DFT results

## Ni2In3 in P-3m1, Mn substituting for In (11-fold site), 1 in 18
GAM results
remark: doubtful: the average over energy may be far from the value at the Fermi level itself, and can even change the other way
N(E) within ~0.4 eV of EF: 0.378 states/eV per atom

## FeCu4S4 in I-42m, Co_Fe, site fraction 1/4
HSE06 results
N(E) within ~0.4 eV of EF: 0.238 states/eV per atom
DOS spin polarization near EF: 59.84 %
total magnetization of the cell: 17 μB
largest single-site spin moment (m_max): 3.608 μB

## Ca2Ru2O7 in Fd-3m, Re substituting for Ru, 1 in 8
HSE06 results
remark: doubtful: the cells may be in different spin or electronic states, so their differences needn't come from the stated change
N(E) within ~0.4 eV of EF: 0.048 states/eV per atom
total magnetization of the cell: 5 μB

## TiPtSTe3 in P3m1
HSE06+D3(BJ) results
N(E) within ~0.4 eV of EF: 0.379 states/eV per atom
DOS spin polarization near EF: 29.88 %
largest single-site spin moment (m_max): 0.143 μB